DFT results

GaNi₅As (112) (P4/mmm), no spin by DFT (r2SCAN) => work function Φ 4.86 eV